Computed values

[r2SCAN] C49-titanium disilicide, (101) facet: work function = 4.24 eV [expt.: TiSi2 (Fddd): work function = 3.95 eV]
[r2SCAN] W4Ta5B2 (space group P4/mbm, tetragonal), (102) facet: work function = 4.63 eV
[r2SCAN] Ni2CaSi2 (space group I4/mmm, tetragonal), (102) facet, spin-restricted: work function = 3.48 eV
[r2SCAN] MoTcB4 (space group Pmmn), (111) surface: work function = 4.76 eV